Calculated properties

transition-state theory on rev-vdW-DF2//r²SCAN+rVV10 (no better than guessing on published processes) gives the initial uptake of MoCl5 after the inhibitor 2,2,6,6-tetramethyl-3,5-heptanedione (enol) (100 Pa; a layer with a one-molecule gap in each cell wherever it stays) on bare Mo(110) vs. a-SiO2 (4.1 OH/nm²) (precursor supplied at 10 Pa) (remark: this method missed its lab check on sticking probabilities; first steps on ideal surfaces, not a film's selectivity; one patch of a glass that a learned potential made; the slab has a lower form; this approach missed its lab check on selectivity; uptake on Mo(110) may be too high; uptake on SiO2 is rough) a lg of the substrate-to-substrate uptake rate ratio, Mo(110) divided by SiO2, T = 250 °C of 2.0, a lg of the substrate-to-substrate uptake rate ratio, Mo(110) divided by SiO2, T = 400 °C of 2.5 and a lg of the substrate-to-substrate uptake rate ratio, Mo(110) divided by SiO2, T = 550 °C of 2.8.